First-principles data

compound & space group & functional & result \\
\hline
PaLi$_2$S$_3$ & C2/m & r²SCAN & net magnetic moment μ 0.0 μB per atom \\
PrH2 & Fm-3m & r²SCAN & interband ε$_2$ at 0.5 eV 0.00; interband ε$_2$ at 0.75 eV 0.00; interband ε$_2$ at 1 eV 0.00; interband ε$_2$ at 1.25 eV 0.00; interband ε$_2$ at 1.5 eV 0.00; interband ε$_2$ at 2 eV 3.3 \\
Sc3ZrCo2 & Pmc21 & r²SCAN & N(E$_F$) 0.92 per eV per atom \\
BiAc$_2$HO & I$\bar{4}$m2 & r²SCAN & average net Bader charge per Ac atom 1.93 e; average net Bader charge per Bi atom -1.67 e; average net Bader charge per O atom -1.47 e; average net Bader charge per H atom -0.72 e \\
MnNb$_2$Ta & I4/mmm & r²SCAN & C$_{abs}$/V of a small sphere in water (400–700 nm) 11 μm²/μm³; C$_{abs}$/V of a small sphere in water (700–1350 nm) 3.9 μm²/μm³ \\
Al$_9$Co$_2$Eu & P6/mmm & r²SCAN & resistivity × MFP, worst axis 39.5 ×10⁻¹⁶ Ω m²; degree of transport spin polarisation -9 % \\
ThCs$_2$F$_6$ & Immm & r²SCAN & electron effective mass for density of states calculations 1.8 m0; N$_C$ (300 K) 6.1e+19 cm^-3; splitting between the lowest and second-lowest conduction bands 0.22 eV; hole effective mass 7.8 m0; density of states effective mass of holes 12 m0; hole effective density of states (Nv) at 300 K 1e+21 cm^-3 \\
Pt$_7$Sc$_3$Si$_4$ & C2/m & r²SCAN & DOS at the Fermi level (SOC included) 0.40 per eV per atom; E$_{coh}$ with spin-orbit coupling 5.86 eV/atom \\
GaRh$_2$La$_2$ & C2/c & r²SCAN & La 5d projected DOS at the Fermi level (states/eV per La atom) 0.48; La 4f projected DOS at the Fermi level (states/eV per La atom) 0.054; Rh 4d projected DOS at the Fermi level (states/eV per Rh atom) 0.27; Ga 4s projected DOS at the Fermi level (states/eV per Ga atom) 0.030; Ga 4p projected DOS at the Fermi level (states/eV per Ga atom) 0.37 \\
In$_5$Ca$_4$ & P6$_3$/mmc & r²SCAN & calculated band gap 0.0 eV \\
AuCoMn$_2$ & P4/mmm & r²SCAN & mean atoms-in-molecules (AIM) basin volume for Mn 11.3 Å^3; mean atoms-in-molecules (AIM) basin volume for Co 13.9 Å^3; mean atoms-in-molecules (AIM) basin volume for Au 20.4 Å^3 \\
ScCo6P4 & P-6m2 & r²SCAN & mean atoms-in-molecules (AIM) basin volume for Sc 9.7 Å^3; mean atoms-in-molecules (AIM) basin volume for Co 10.0 Å^3; mean atoms-in-molecules (AIM) basin volume for P 13.6 Å^3 \\
K2PO3F & Pnma & HSE06 & calculated smallest direct gap 6.41 eV; calculated band gap with SOC 6.41 eV \\
K2WBr4F2 & C2/m & r2SCAN+U+rVV10 & CBM effective mass 38.00 m0 \\
Pd$_3$CaAs$_2$ & C2/m & r²SCAN & average net Bader charge per Ca atom 1.45 e; average net Bader charge per Pd atom -0.27 e; average net Bader charge per As atom -0.32 e \\
orthorhombic lanthanum disulphide & - & r²SCAN & bulk elastic modulus 71 GPa \\